formula & system & theory & remark & zinc 2p core-level binding energy minus its mean value in the film without defects [eV] \\
\hline
amorphous InGaZnO4 (cooled at 270 K/ps) & Zn atom (neighbours O at 1.86, 1.94, 2.08 and 2.11 Å; nearest metal In at 3.02 Å; 2.69 Å from the defect) at an O vacancy (charge +2; the missing O was bonded to 1 In, 1 Ga and 1 Zn; nearest metals In at 2.6 Å, Zn at 2.7 Å, Zn at 2.8 Å, Ga at 2.9 Å and In at 3.1 Å) & r2SCAN ΔSCF & not checked against measurements; a learned potential made the glass; includes a lasting rearrangement of the glass; without the cell's charged background, about 0.2 eV higher per unit of positive charge & 0.67 \\